Calculated properties

compound  space group  theory  remark  result
ordered AlTe₀.₅Se₀.₅  R3m  LDA  -  elastic constant C13 13.02 GPa; elastic constant C33 38.93 GPa; elastic constant C44 10.67 GPa; Poisson's ratio (Hill average) 0.253
BAl₃P₂As₂  P3m1  GGA-PBEsol  -  elastic constant C13 44.48 GPa; elastic constant C33 207.1 GPa; elastic constant C44 36.82 GPa; Poisson's ratio (Hill average) 0.270; Vickers hardness (empirical estimate) 7.164 GPa; longitudinal speed of sound in a polycrystal 6.806 km/s
HfSnO₄  P4̄2₁m  GGA-PBEsol  -  elastic constant C13 154.0 GPa; elastic constant C33 411.2 GPa; elastic constant C44 97.53 GPa; transverse speed of sound in a polycrystal 3.421 km/s; elastic Debye temperature 492.9 K
ScTiN2  P4/mmm  GGA-PBEsol  -  elastic constant C13 117.2 GPa; elastic constant C33 529.4 GPa; elastic constant C44 186.6 GPa; Poisson's ratio (Hill average) 0.199; longitudinal speed of sound in a polycrystal 10.13 km/s; transverse speed of sound in a polycrystal 6.207 km/s
Al₂InAs₃  P3m1  GGA-PBEsol  -  elastic constant C13 35.97 GPa; elastic constant C33 128.1 GPa; elastic constant C44 29.99 GPa; Poisson's ratio (Hill average) 0.278; Vickers hardness (empirical estimate) 5.185 GPa; longitudinal speed of sound in a polycrystal 5.024 km/s
ordered AlP₀.₅As₀.₅  R3m  GGA-PBEsol  -  elastic constant C13 42.17 GPa; elastic constant C33 153.4 GPa; elastic constant C44 37.43 GPa; Poisson's ratio (Hill average) 0.272; Vickers hardness (empirical estimate) 6.421 GPa; longitudinal speed of sound in a polycrystal 6.660 km/s
In₂ZnS₄  I4̄  GGA-PBEsol  -  elastic constant C13 27.18 GPa; elastic constant C33 54.25 GPa; elastic constant C44 27.48 GPa; Poisson's ratio (Hill average) 0.267; longitudinal speed of sound in a polycrystal 3.835 km/s; transverse speed of sound in a polycrystal 2.162 km/s
In3Sb2As  P3m1  r²SCAN  doubtful  elastic constant C13 26.32 GPa; elastic constant C33 90.22 GPa; elastic constant C44 21.17 GPa